| Formula | Case | Theory | Remark | Result |
|---|---|---|---|---|
| O₃ on a-SiO₂ with 4.1 F per nm² | coverage 0.69 × 10¹⁴ cm⁻², molecular state | HSE06-D3//r2SCAN+rVV10 | not checked against measurements; one small patch, and a learned potential made the glass; the surface is metastable, as it has a lower form | adsorption energy (negative if bound) -0.25 eV |
| MoO₂Cl₂ on C₂H₅-precovered Mo(110) (3.6 C₂H₅/nm²) | cell cross-section 1.12 nm^2 | RPBE//rev-vdW-DF2 | the same calculation in rev-vdW-DF2 missed its lab check on clean surfaces; it may split as it lands | adsorption energy (negative if bound) -2.22 eV; change in adsorption energy from the clean surface (positive if weaker) 0.66 eV |
| AsCl3 adsorbed on hydroxylated α-Al2O3(0001), with 15.3 bridging OH per nm² | coverage 0.73 per nm², intact | rev-vdW-DF2//r2SCAN+rVV10 | not checked against measurements | adsorption energy (negative if bound) -0.79 eV |
| SiH3(NEt2) adsorbed on bare Ge(100), with buckled dimers (p(2×2)) | coverage 0.78 × 10¹⁴ cm⁻², molecular state | ωB97M-V//r2SCAN+rVV10 | the same calculation in r2SCAN+rVV10 missed its lab check | adsorption energy (negative if bound) -1.57 eV |
| CH₃ adsorbed on Ru(0001) with an O precoverage of 13.8 nm⁻² | cell cross-section 1.02 nm^2 | optB88-vdW//rev-vdW-DF2 | the same calculation in rev-vdW-DF2 missed its lab check on clean surfaces | adsorption energy (negative if bound) -1.08 eV; change in adsorption energy from the clean surface (positive if weaker) 1.26 eV |
| aniline adsorbed on hydroxylated monoclinic HfO2(001), with 7.6 bridging OH per nm² | coverage 0.95 × 10¹⁴ cm⁻², molecular state | RPA@PBEsol//r2SCAN+rVV10 | not checked against measurements | adsorption energy (negative if bound) -1.16 eV |
| SiMe4 adsorbed on β-Si3N4(0001) with 6.0 OH and 6.0 NH per nm² | coverage 0.67 × 10¹⁴ cm⁻², molecular state | ωB97M-V//r2SCAN+rVV10 | not checked against measurements; the surface is metastable, as it has a lower form | adsorption energy (negative if bound) -0.42 eV |
| CH₃CH₂CH₃ adsorbate on a Mo/Si-terminated (110) slab of tetragonal MoSi₂ | - | RPBE//rev-vdW-DF2 | the same calculation in rev-vdW-DF2 missed its lab check | adsorption energy (negative if bound) 0.14 eV; formation energy (against CH4(g) and H2(g)) 1.74 eV |
| HfCp(NMe2)3 adsorbed on Si(100)-(2×1), with one OH and one H on each dimer, and every OH on the same side of the row | coverage 0.85 × 10¹⁴ cm⁻², molecular state | r2SCAN+rVV10 | not checked against measurements | adsorption energy (negative if bound) -1.00 eV |
| HfCl₄ on clean Si₀.₅Ge₀.₅(100)-p(2×2) with buckled dimers | coverage 0.82 × 10¹⁴ cm⁻², molecular state | RPA@PBEsol//r2SCAN+rVV10 | not checked against measurements; one random arrangement of the alloy | adsorption energy (negative if bound) -1.35 eV |
| MgCp2 adsorbed on TiN(111), with a full layer of NH in the places of the next N | coverage 1.08 × 10¹⁴ cm⁻², molecular state | rev-vdW-DF2 | not checked against measurements; an idealized termination | adsorption energy (negative if bound) -0.48 eV |
| Si₂Cl₆ on the CH₃O-modified NbSi₂(101̄2) slab (silicon termination, initial CH₃O surface density 3.9 per nm²) | cell cross-section 1.53 nm^2 | rev-vdW-DF2 | this method missed its lab check on clean surfaces; the surface itself rearranges; the layer rearranges into a higher form than its reference, and a lower one may exist; an adsorbed state may be short-lived | adsorption energy (negative if bound) -0.77 eV |
| imidazole adsorbed on bare Cu(111) | coverage 1.14 per nm², intact | vdW-DF2 | the same calculation in r2SCAN+rVV10 missed its lab check | adsorption energy (negative if bound) -0.64 eV |
| adsorbed MoO₂Cl₂ on 4H-SiC(0001):OH with every surface Si site bearing one OH | coverage 1.02 × 10¹⁴ cm⁻², molecular state | ωB97M-V//r2SCAN+rVV10 | not checked against measurements; an idealized termination | adsorption energy (negative if bound) -0.45 eV |
| MeOH adsorbed on hydroxylated anatase TiO2(001), with 4.7 terminal OH per nm² | coverage 0.78 per nm², intact | rev-vdW-DF2//r2SCAN+rVV10 | not checked against measurements; the real surface's reconstruction is left out | adsorption energy (negative if bound) -0.82 eV |
| SiH₂Cl₂ on the (0001) surface of θ-TaN with a full NH layer in the positions of the next N | coverage 1.12 × 10¹⁴ cm⁻², molecular state | vdW-DF2 | not checked against measurements; an idealized termination | adsorption energy (negative if bound) -0.34 eV |